DFT results

- Co2 Hf1 Si2 (space group I4/mmm): r2SCAN+rVV10 density of states within about 0.2 eV of the Fermi energy 0.420 states/eV per atom
- Ag1 F3 Mg1 (space group R-3): PET-MAD-S 1.6 (machine-learned potential) mean atomic volume 13.3 Å3/atom
- Al1 Hf1 Ni1 Zn1 (space group P63mc): r2SCAN theoretical density 9.058 g/cm³, mean NN distance 2.540 Å, unit-cell edge length a 4.195 Å, lattice parameter c 7.927 Å, mean distance d_avg of the 11 nearest atoms from the Zn site 2.696 Å
- MgTeSe4 (space group P2/c): r2SCAN mean distance d_avg of the 6 nearest atoms from the Te site 2.964 Å
- Mo1 Nb1 W8 (space group P-1), -3% isotropic strain within the (001) plane: PBEsol (remark: without LO-TO splitting) highest optical phonon frequency at Γ 285 cm^-1
- Br1 H1 I1 La1 (space group R3m): r2SCAN+D3(BJ) direction-averaged hole mass m_h (harmonic mean) 1.358 m₀
- Ba3 Hf3 P1 Sb5 (space group Cm): r2SCAN theoretical density 7.085 g/cm³, mean NN distance 2.961 Å, unit-cell edge length a 7.461 Å, unit cell dimension b 12.90 Å, lattice parameter c 8.119 Å, lattice parameter β (conventional cell) 107.8 deg
- Ba2 La1 Nb1 O6 (space group R-3), +0.8% isotropic strain within the (0001) plane: HISS+SOC calculated bandgap 5.34 eV
- C1 N1 Ta2 (space group P3m1), biaxially strained by -3% in the (0001) plane, cell otherwise fixed: optPBE-vdW density of states within about 0.2 eV of the Fermi energy 0.566 states/eV per atom, average v_F 3.713 10⁵ m/s, strain energy 36.54 meV per atom, average in-plane stress (tensile positive) -14.91 GPa
- Bi2Se3 (space group P-421c): PBEsol (remark: doubtful) average high-frequency dielectric constant 17.49, directionally averaged long-wavelength refractive index 4.182; vs lab value: Bi2Se3 (R-3m): electronic permittivity 29 (in the basal plane, 298 K, free-carrier (Drude) part separated, infrared reflectance oscillator fit)
- Mo1 Sc1 V4 (space group F-43m): PET-OMat-S (machine-learned potential) heat of formation 0.11 eV atom⁻¹
- Ca1 Cd2 La1 Si2 (space group Imm2): MACE-MPA-0 (machine-learned potential) frequency of the highest optical mode at Γ in the computed cell 280.3 cm^-1